Q: What does r2SCAN give for V10CoNi [C2/m] (remark: doubtful: the cell and its end members may not have kept one structure)?
A: The energy of mixing from V5Co and V5Ni in the Cmmm structure is 2.198 meV/atom.